Calculated properties

Task: estimate the HSE result for Ca on Ga's site next to a vacancy of O in beta-Ga2O3 (C2/m) (charge +2, spin 1/2, on the Ga site with 4 O at a mean 1.84 Å and the O site with 3 Ga at a mean 1.91 Å, about C1 symmetry, nucleus: Ca with 5 O at 2.10 to 2.71 Å, part of the defect, 2.34 Å from the atom with the most spin) (remark: the isotropic part lacks core polarization).
Answer: a_iso for calcium-43 3.07 MHz and anisotropic ⁴³Ca hyperfine constant b (A∥ = a + 2b) -0.16 MHz

Q: What does DD-PBE0 on HSE06 geometries give for Ca on Al's site next to F on O's site in alpha-Al2O3 (R-3c) (charge +1, spin 1/2, about C1 symmetry, nucleus: Ca with 5 O at 2.07 to 2.30 Å and 1 F at 2.10 Å, part of the defect, 4.06 Å from the atom with the most spin) (remark: the isotropic part lacks core polarization)?
A: The a_iso for calcium-43 is -12.4 MHz and the anisotropic ⁴³Ca hyperfine constant b (A∥ = a + 2b) is -3.42 MHz.